Calculations on LaYMgAg in F-43m, no. 216 with r2SCAN yield a ħω_p (intraband, unscreened) of 3.50 eV, an energy of the lowest-lying plasmon of 4.55 eV, a photon-energy span of the clear window above the plasmon of 0.00 eV, a localized surface plasmon resonance quality factor −ε1/ε2 at 633 nm of 0.34, an αs (opaque sample) of 43 % and a daylight transmittance of a 10 nm film of 38 %.